First-principles data

According to r²SCAN molecular dynamics, one impact of a neutral 35 eV Ar atom on Si(100)-(2×1):Cl with one Cl per dimer Si atom (incident along the normal, aimed at a point 0.1 Å from the highest atom, which is Cl, on a line that passes 0.10 Å from Cl 1.9 Å above the top and 0.67 Å from Si at the top, slab at 0 K, depths below the host's highest atom, negative above it) (remark: one trajectory, not a mean) has a ΔE_pot at 1 fs of -0.01 eV, a ΔE_pot at 6 fs of 0.07 eV, a ΔE_pot at 11 fs of 1.07 eV, a ΔE_pot at 16.2 fs of 7.46 eV, a ΔE_pot at 21.4 fs of 18.80 eV and a ΔE_pot at 26 fs of 14.73 eV.
According to r²SCAN molecular dynamics, one impact of a neutral 8 eV He atom on bare W(100) (incident along the normal, on a line that passes 1.86 Å from W at the top and 1.91 Å from W at the top, slab at 0 K, depths below the host's highest atom, negative above it) (remark: one trajectory, not a mean) has a ΔE_pot at 22.8 fs of 6.58 eV, a ΔE_pot at 26.6 fs of 5.98 eV, a ΔE_pot at 41.2 fs of 3.56 eV, a ΔE_pot at 49.7 fs of 1.02 eV, a ΔE_pot at 53.4 fs of 0.72 eV and a ΔE_pot at 60.7 fs of 0.69 eV.